| formula | symmetry | case | functional | remark | result |
|---|---|---|---|---|---|
| near-interface V_N–F defect in the SiO2/GaN(1-100) stack | - | 0.5 Å from interface 1 on the GaN side | HISS | one site in one model; includes a wider rearrangement of the stack; the carrier is trapped on other atoms nearby; not checked against measurements | Eb(F) at constant q = 0 (vs. free F atom, Eb > 0 means bound) 5.35 eV |
| amorphous InGaZnO4 with 6.9 OH per nm² | - | F atom (in F4W; bonded to W; accepting an H bond from O; one of 3 alike) of the adsorbed product of the step O-H* + O-WF5* → (O)2WF4* + HF (earlier: WF6 binds at O-H and loses F as HF), coverage 0.86 per nm² | PBEsol ΔSCF on r2SCAN+rVV10 geometries | not checked against measurements; one small patch, and a learned potential made the glass; the surface is metastable, as it has a lower form; the product may have lower forms | ΔBE(F 1s) vs. F bonded to W in WF6(g) -3.48 eV |
| bixbyite Y2O3 | - | Ca–vacancy complex (Ca_Y–V_Y), at the lowest point of the migration energy curve | DFT-HSE06 | the pair may not be bound; a rival form or path lies close; not checked against measurements | lowest principal value of the force dipole tensor at defect charge q = -4, Fermi level at the top of the valence band (positive when it dilates the crystal) 14.9 eV; P2 (principal elastic dipole components ordered P1 ≤ P2 ≤ P3, positive = expansive), q = -4, EF = E_VBM 15.2 eV; P1 in the -4 charge state for EF = Ev (elastic dipole principal values ordered P1 ≥ P2 ≥ P3, positive for dilatation of the crystal) 25.6 eV |
| an As vacancy near the interface of pseudomorphic Al0.25Ga0.75As on GaAs(001) | - | 7.8 Å into the Al0.25Ga0.75As from interface 2, at a site bonded to 1 Al + 3 Ga | DFT-HSE06 | one site in one model; one charge is only metastable; this method missed its lab check | Et − Ev (+3/+1), GaAs -0.15 eV; (+3/+1) charge transition level below the CBM of GaAs 1.40 eV; Et − Ev (+3/+1), Al0.25Ga0.75As -0.01 eV; (+3/+1) charge transition level below the CBM of Al0.25Ga0.75As 1.58 eV; Et − Ev (+2/+1), GaAs -0.31 eV; (+2/+1) charge transition level below the CBM of GaAs 1.56 eV |
| rutile GeO2 (P42/mnm) with Cl on 1.04% of the O sites (7.5×10²⁰ cm⁻³) | - | periodic array of neutral dopants, at the undoped r2SCAN lattice, no spin-orbit coupling | DFT-r2SCAN | not checked against measurements | doped-to-undoped band velocity ratio at the Fermi surface, corrected for supercell band folding 0.98; Fermi-surface spectral weight of the unfolded band 97 %; Cl contribution to the band at the Fermi level 1.0 %; fraction of the band on the replaced host atom prior to doping, at the Fermi surface 0.5 % |
| amorphous indium gallium zinc oxide with an atomic ratio of In:Ga:Zn = 1:1:4 | - | Zn atom (bonded to 4 O; 3.88 Å from the defect) at an O vacancy (charge 0; the missing O was bonded to 4 Zn; nearest metals Zn at 1.6 Å, Zn at 1.9 Å, Zn at 1.9 Å, Zn at 3.0 Å and In at 3.6 Å) | LAK on r2SCAN geometries | such values missed their lab check; a learned potential made the glass; the sign means little, as η is near 1 | ⁶⁷Zn C_Q 17.6 MHz |
| a free-standing (100) film of 8 cation layers cut from rock salt (Fm-3m) GaN | - | 2×2 cell, with 3 H2O taken up on each face per 36 Å² cell | r2SCAN+rVV10 | not checked against measurements; it may have no barrier to the lower form; only metastable | (d_1,2 − d_bulk)/d_bulk for cation planes numbered from the surface (mean over both sides of the slab) 2.0 %; (d_2,3 − d_bulk)/d_bulk for cation planes numbered from the surface (mean over both sides of the slab) -0.1 %; (d_3,4 − d_bulk)/d_bulk for cation planes numbered from the surface (mean over both sides of the slab) -0.1 %; (d_4,5 − d_bulk)/d_bulk for cation planes numbered from the surface (mean over both sides of the slab) -0.2 % |
| α-cristobalite SiO2(101) slab with 4.9 single Si–OH groups per square nanometer of surface | - | reaction O-GaEt2* + N2H4 → O-GaEt(NHNH2)* + C2H6 (co-reactant's ligand exchange; following O-H* + GaEt3 → O-GaEt2* + C2H6; the grafted Ga is bonded to one O and one OH of the surface), periodic cell with a 1.63 nm² cross section | HSE06-D3(BJ)//r2SCAN+rVV10 with a ωB97M-V cluster correction | not checked against measurements; includes a rearrangement of the surface | initial-state adsorption energy ΔE_ads (negative if energetically favourable) -1.11 eV |
| a-HfO2 on a-Al2O3 | - | Hf atom (bonded to 7 O at 1.99 to 2.50 Å; 2.9 Å from the defect's centre; 1.0 Å into the amorphous HfO2 from the interface) at interstitial H (charge +1; 0.6 Å into the amorphous HfO2 from the interface) in a stack | HSE06 ΔSCF | atoms' shifts narrowly missed their lab check; one small model of the interface; includes a wider rearrangement of the stack; the frozen core made Hf's shifts 21% too large in test molecules | ΔEB(Hf 4f) referenced to the average line position inside the a-HfO2 layer without the defect 0.68 eV |
| dissociation of adsorbed MoO2F2 into adsorbed MoOF2 and O on C2H5-precovered Mo(110) (3.6 C2H5 per nm²) | - | simulation cell of 1.12 nm² in the surface plane | harmonic transition-state theory on RPBE//rev-vdW-DF2 | the layer rearranges into a higher form than its reference, and a lower one may exist; may be too fast, as any rise to the separated fragments isn't counted | base-10 logarithm of the forward reaction rate constant in s⁻¹ at 200 °C 10.9; base-10 logarithm of the forward reaction rate constant in s⁻¹ at 300 °C 11.2; base-10 logarithm of the forward reaction rate constant in s⁻¹ at 400 °C 11.5; log10 of the reactive sticking coefficient at 300 °C, neglecting site blocking by the layer 0.0 |
| ligand redistribution Ti(CH3)Cl3(g) + Zn(C2H5)2(g) → Ti(C2H5)(CH3)Cl2(g) + Zn(C2H5)Cl(g) | - | - | r2SCAN-D4//ωB97X-D3(BJ) | not checked against measurements | enthalpy change of the reaction at 298 K 9.9 kJ mol⁻¹ |
| rutile GeO2 | P42/mnm | Cd on Ge's site, net spin 1 μB at charge -1 and 0 μB at charge -2 | HISS | such values missed their lab check | reorganization energy in charge state -1, from the optimized geometry of charge state -2 0.80 eV; Huang–Rhys factor in charge state -1, starting from the geometry of charge state -2 11; effective harmonic phonon energy of the q = -1 potential energy curve in the -1/-2 configuration coordinate diagram 64 meV; reorganization energy in charge state -2, from the optimized geometry of charge state -1 0.87 eV; Huang–Rhys factor in charge state -2, starting from the geometry of charge state -1 12; effective harmonic phonon energy of the q = -2 potential energy curve in the -1/-2 configuration coordinate diagram 67 meV |
| gas-phase dissociation SbCl2(NEt2) → SbCl(NEt2) + Cl | - | - | PBE0-D3(BJ)//ωB97X-D3(BJ) | not checked against measurements | bond dissociation energy D_0 3.48 eV |
| amorphous In-Ga-O with In:Ga = 2:1 | - | O atom (bonded to 3 In and 1 Ga; 2.53 Å from the defect) at interstitial H (charge +1; as a hydroxyl; nearest metals In at 2.3 Å, In at 2.6 Å, In at 2.7 Å, In at 2.7 Å and Ga at 3.0 Å) | DFT-r2SCAN | not checked against measurements; a learned potential made the glass; without the cell's charged background, about 0.2 eV higher per unit of positive charge; with the core hole its sign may differ | initial-state O 1s core-level binding energy shift relative to the O average in the defect-free film 0.47 eV; O 1s BE shift (initial state only, same atom, defective minus pristine) 0.08 eV |
| film of SiO2 on (110) Si0.75Ge0.25 fully strained to Si | - | added P atom (bonded to 3 O at 1.59 to 1.64 Å; 4.3 Å into the amorphous SiO2 from the interface) at a Si dangling bond (backed by three O) with P in place of the Si (charge 0; 4.3 Å into the amorphous SiO2 from the interface) in a stack | HSE06 ΔSCF | atoms' shifts narrowly missed their lab check; one small model of the interface | P 2p3/2 core-level energy below the Si0.75Ge0.25 valence band maximum, with one-point calibration to experiment 132.97 eV |
| amorphous TeO2 with one added Co atom | - | mean over the most stable site of each cell | r2SCAN+rVV10 on r2SCAN geometries | not checked against measurements; a learned potential made the glass | transition level ε(+3/+2) measured from the VBM 0.52 eV; transition level ε(+2/0) measured from the VBM 1.71 eV |
| aqueous conversion of [Ca(H2SiO4)(H2O)6] (capped octahedral, singlet, ligand bound by 1 O, protonated at O ×2) to [Ca(H3SiO4)(OH)(H2O)5] (capped trigonal prismatic, singlet, ligand bound by 1 O, protonated at O ×3) | - | balanced by liquid water; ligand, in any protonation state: silicate | ωB97M-V/SMD//B3LYP-D4 with 12 explicit outer waters and a learned potential's vibrations | not checked against measurements; unsure by about 10 kJ/mol | ΔG° at 25 °C 12.0 kJ mol⁻¹ |
| gas-phase dissociative electron attachment e⁻ + B(NH2)(NHtBu)2 → B(NH2)(NHtBu)⁻ + NHtBu | - | - | r2SCAN-D4//ωB97X-D3(BJ) | not checked against measurements | thermochemical threshold at 0 K 4.58 eV |
| amorphous In-Ga-Zn oxide (In:Ga:Zn = 1:4:1) | - | O atom (bonded to 3 Ga; 2.28 Å from the defect) at an O vacancy holding two H (charge +2; as one H on metal and a hydroxyl; the missing O was bonded to 1 In, 1 Ga and 1 Zn; nearest metals Ga at 2.1 Å, Zn at 2.2 Å, In at 2.7 Å, Ga at 2.8 Å and Zn at 3.1 Å) | DFT-r2SCAN | such values missed their lab check; a learned potential made the glass | nuclear quadrupole coupling constant C_Q of ¹⁷O 5.81 MHz; electric field gradient asymmetry parameter 0.09 |
| polar orthorhombic (Pca21) Hf0.5Zr0.5O2 with Sn on 6.25% of the cation sites | - | (111) film at -2% biaxial strain, one quasi-random Hf15Zr15Sn2O64 cell, uniform polarization reversal through the tetragonal structure | DFT (LDA) | the same calculation in r2SCAN+rVV10 missed its lab check; real films switch at far lower fields | Ec (intrinsic, max. path slope, forward) 11.6 MV/cm; theoretical intrinsic coercivity from the steepest slope of the polarization-reversal path, backward 11.5 MV/cm |
| CaSi2 | No. 166 | O–vacancy complex (O_i–V_Ca), in a hole beside the vacant site | PBEsol + defect scattering theory | not checked against measurements; probably only metastable against splitting into two defects | orientationally averaged specific residual resistivity (dilute limit) 55.3 μΩ cm per at.% |
| amorphous Ga-Zn-O with Ga:Zn = 5:1 | - | H atom (neighbours Ga at 1.60 Å (which has 4 O); nearest O at 2.42 and 2.57 Å; H at 1.53 Å) at two interstitial H from a split H2 (charge 0; as one H on metal and a hydroxyl; the metals nearest to either H are Ga at 1.6 Å, Ga at 2.4 Å, Ga at 2.5 Å, Zn at 2.8 Å and Ga at 3.0 Å) | HSE06 on r2SCAN geometries | such values missed their lab check, which had only other elements; a learned potential made the glass | C_Q(²H) 0.067 MHz; electric field gradient asymmetry parameter 0.14 |
| amorphous indium gallium zinc oxide with an atomic ratio of In:Ga:Zn = 3:1:1 | - | O atom (bonded to 2 In and 1 Ga at 1.84 to 2.18 Å), sample 6, generated by quenching, no defect introduced | HSE06 on r2SCAN geometries | such values missed their lab check; a learned potential made the glass | nuclear quadrupole coupling constant C_Q of ¹⁷O 3.97 MHz |
| Zr on Al's site near the interface of amorphous ZrO2 on amorphous Al2O3 | - | 1.0 Å into the amorphous Al2O3 from interface 1, at a site bonded to 5 O | DFT-HSE06 | one site in one model | net spin moment, q = -1 0.00 μ_B; length of the shortest bond formed by the Zr atom, with O, charge state -1 2.017 Å; IAO charge of the Zr atom, charge state -1 1.40 e |